DFT results

IrCuAl4 (100) surface [#97], 12.2 Å thick film
functional: PBE
work function: 4.25 eV

Ga2Al3 (010) surface [#12], 10.3 Å thick film
functional: r2SCAN
work function: 4.15 eV